Computed values

* ordered BaTa₀.₅Nb₀.₅O₃ [P4/mmm]: N12 density of states within about 0.2 eV of the Fermi level 0.262 states/eV per atom